DFT (r2SCAN) run on strontium zinc fluoride Sr4Zn3F14 (space group P-62m, hexagonal) finished: CBM effective mass = 0.58 m₀
DFT (r2SCAN) run on sodium lithium titanium nitride NaLiTiN2 (space group C2/m, monoclinic) finished: CBM effective mass = 1.50 m₀
r²SCAN+rVV10 run on titanium tin selenide TiSnSe3 (space group Pnma, orthorhombic) finished: CBM effective mass = 0.97 m₀
DFT (r2SCAN) run on thallium chromium vanadium sulfide TlCr4VS8 (space group Cm, monoclinic) finished: CBM effective mass = 19.00 m₀
DFT (r2SCAN) run on hafnium niobium oxide HfNbO4 (space group Cmmm, orthorhombic) finished: CBM effective mass = 1.40 m₀
r²SCAN+U run on ZnFeO(BO3) (space group Pmc21, orthorhombic) finished: CBM effective mass = 41.00 m₀
DFT (r2SCAN) run on magnesium zirconate (MgZrO3) (space group R3c, rhombohedral) finished: CBM effective mass = 2.10 m₀
r²SCAN+rVV10 run on rubidium thallium calcium bromide Rb3Tl3CaBr8 (space group R-3m, rhombohedral) finished: CBM effective mass = 0.61 m₀